r2SCAN with a full core hole gives a random O atom in low-density a-InGaZnO4 (ρ = 5.24 g/cm³) (defect-free) (remark: such values missed their lab check; a learned potential made the glass) an O K-edge absorption onset averaged over the 3 sites bonded to 1 In and 2 Ga (0.25 Mb threshold, 1 eV broadening, calibrated to the measured ZnO peak) of 532.32 eV, an average K-edge X-ray absorption threshold of the 8 oxygen sites bound to 1 In, 1 Ga and 1 Zn, taken where the cross section reaches 0.25 Mb with 1 eV broadening and calibration against the measured peak of ZnO of 531.94 eV, a center of gravity of the O K-edge absorption from 528 to 548 eV (mean of 32 sites, 1 eV broadening, energy scale calibrated to the measured ZnO peak) of 538.52 eV, a normalized first moment of the O K-edge XAS over 528–548 eV (1 eV broadening, energy axis aligned to the experimental ZnO peak, lowest of 32 sites) of 538.11 eV, a center of gravity of the O K-edge absorption spectrum between 528 and 548 eV (broadened by 1 eV, calibrated against the measured peak of ZnO, highest of 32 sites) of 539.19 eV and an O K-edge centroid scatter (1σ, 32 sites) of 0.24 eV.